First-principles data

Ca2CrNbO6(010) slab in P2_1/c, #14, film thickness 11.0 Å
functional: DFT-PBEsol
remark: not the ground state
surface energy γ: 1.41 J/m²

ScHfAg(001) slab in Pnma, #62, film thickness 18.1 Å
functional: DFT-r2SCAN
surface energy γ: 2.19 J/m²

Sc4SiSe3(100) slab in I4/mmm, #139, film thickness 13.5 Å
functional: DFT-PBEsol
surface energy γ: 0.68 J/m²

TiNb2Mo3(010) slab in Cmm2, #35, film thickness 9.0 Å
functional: DFT-r2SCAN
surface energy γ: 2.56 J/m²